Calculated properties

At the HSE level, PtCo2Fe(110) surface (space group P4mm, tetragonal) (7.4 Å thick film) shows a work function of 4.7 eV. According to r²SCAN, the Zn_{Pt} defect in Cr3Si-type PtMo3 (1 in every 8 substituted) has a lattice constant a of 4.978 Å, a mean distance from the doped site to its 12 nearest neighbours of 2.753 Å and a change in volume per atom of -0.397 %. According to GGA-PBEsol, Al5Rh4Ru (space group P4/mmm, tetragonal) has a density of states within about 0.4 eV of the Fermi level of 0.273 states/eV per atom. At the GGA-PBEsol level, Bi2SrLi4 (space group R-3m, rhombohedral) (remark: without LO-TO splitting) shows a top optical phonon of 367 cm-1. At the HSE level, In2Au3Pd4 (space group C2/m, monoclinic) (remark: doubtful: it includes the strain energy of another functional's geometry) shows an energy of formation of -0.5 eV/atom. According to vdW-DF2, the (10-10) surface of delafossite CuGaO2 (space group R-3m) (6.0 Å film) (remark: doubtful: it includes the strain energy of another functional's geometry) has a surface energy of 1.4 J/m2. At the GGA-PBEsol level, Ga4La9 (space group I4/m, tetragonal) shows a bulk modulus of 43 GPa. At the HSE level, Pb substituting for Tl in Rb2NaTlF6 (space group Fm-3m) (1 in 4) shows a calculated gap between filled and empty levels of 1.423 eV, a net spin moment of the cell of 1 μB and a largest spin moment on one atom of 0.254 μB. At the HSEsol level, the (001) surface of CaZnSn (space group Pnma) (11.9 Å film) shows a calculated band gap of 0.0 eV. According to GGA-PBEsol, a (110) surface slab of barium vanadium sulfide (~11 Å thick, outermost S replaced by O) has a mean distance to the nearest neighbour of 2.300 Å, a height between the outermost atoms of 8.699 Å and a distance from a replaced site to the nearest atom of the rest of the film of 1.722 Å. According to r²SCAN, the Ga_{Ge} defect in Na2GeS3 (space group P2_1/c, monoclinic) (with 12.5% gallium) has a lattice constant a of 6.924 Å, a lattice constant b of 15.27 Å, a lattice constant c of 5.823 Å, a mean distance from the doped site to its 4 nearest neighbours of 2.272 Å and a change in volume per atom of -0.007 %. At the LDA level, the Mn_{Cu} defect (site 2 of 2) in Cu2Y2Te (space group P-6m2, hexagonal) (with 25% manganese) shows a density of states within about 0.4 eV of the Fermi level of 0.702 states/eV per atom, a spin polarisation near the Fermi level of -12.15 % and a largest spin moment on one atom of 2.429 μB. At the HSE level, Pt substituting for Ir in Mg6IrZn (space group I4/mmm) (20% Pt) shows a density of states within about 0.4 eV of the Fermi level of 0.259 states/eV per atom. At the HSE12 level, Y2CN2O2(11-20) surface (space group P-3m1, trigonal) (5.5 Å thick film) shows an ionization energy of 5.3 eV. At the r2SCAN+rVV10 level, Ru4Zr5Sc(101) surface (space group P4/mmm, tetragonal) (12.7 Å thick film) shows a work function of 3.9 eV. According to HSE, Zn5Co6Hf(010) surface (space group Cmmm, orthorhombic) (6.1 Å thick film) has a net moment of 0.8 μB/atom. At the r²SCAN level, Tl4ZnHgSn2S8 (space group P2) shows an energy of formation of -0.5 eV/atom. At the BEEF-vdW level, the Sc_{Ag} (q = 0) defect in AgPdPt2Sc4 (space group R-3m, rhombohedral) (32 atoms per supercell) shows a density of states within about 0.4 eV of the Fermi level of 0.914 states/eV per atom. According to r²SCAN, Bi substituting for Zr (next to 6 Te) in Zr3Se2Te4 (space group P-3m1) (1 in 12) has a density of states within about 0.4 eV of the Fermi level of 0.259 states/eV per atom. At the r2SCAN+rVV10 level, the (001) surface of Sc3Ag2Ga4 (space group C2/m) (21.8 Å film) shows a density of states within about 0.2 eV of the Fermi level of 0.484 states/eV per atom. According to r²SCAN, Sr6TiO8 (space group Fm-3m) (remark: doubtful: two programs disagree under PBEsol) has a mean electron mass of 0.59 m_e. According to r²SCAN, FeCaO2Cl(100) surface (space group C2/m, monoclinic) (4.7 Å thick film) (remark: not the ground state) has a mean distance to the nearest neighbour of 2.082 Å, a distance between the film's outermost nuclei of 3.831 Å and a shortest distance between two atoms of 1.770 Å. At the HSE level, the Ag_{In} defect (next to 11 Au and 1 In) in In3Au8 (space group C2/m, monoclinic) (1 in every 9 substituted) shows a density of states within about 0.4 eV of the Fermi level of 0.234 states/eV per atom. At the HSE level, a neutral Mg vacancy (next to 4 Ag and 4 Mg) in Mg2LaAg (space group F-43m) (64-atom cell) shows a density of states within about 0.4 eV of the Fermi level of 0.541 states/eV per atom.